* monoclinic Rb$_{3}$NbSeSTe$_{2}$ [Cm]: HSE06 shear modulus (Hill average) 5.10 GPa, Young's modulus (Hill average) 13.44 GPa, energy of mixing from Rb3NbSe2Te2 and Rb3NbS2Te2 in the Fmm2 structure -0.950 meV/atom, Poisson's ratio (Hill average) 0.316, longitudinal speed of sound in a polycrystal 2.275 km/s, transverse speed of sound in a polycrystal 1.179 km/s
* rhombohedral V$_{3}$PO$_{7}$ [R3m], (11$\bar{2}$0) facet, 12.0 Å thick film: r2SCAN largest spin moment on one atom 1.685 μB